formula & space group & theory & result \\
\hline
Sr2AuN & R-3m & CAM-B3LYP & calculated minimum direct band gap 4.088 eV \\
Cu6TaVS8 & P-4m2 & r2SCAN & atomic volume 20 Å³/atom \\